DFT results

amorphous Si3N4 with 4.3 NH2 and 4.3 NH per nm², carrying the product of Ru(tmm)(CO)3 → Ru(tmm)(CO)2* + CO, reaction Ru(tmm)(CO)2* + H2 → Ru(tmm)(CO)(H2)* + CO, 1.16 nm² cell, gas at 10 Pa; transition-state theory on HSE06-D3(BJ)//r²SCAN+rVV10 (remark: not checked against measurements; a lower path may exist; its edge-sharing tetrahedra may be unusually reactive; one patch of a glass that a learned potential made; the slab has a lower form; with estimated vibrations); log10(k/s⁻¹) from the adsorbed state at 250 °C -6.3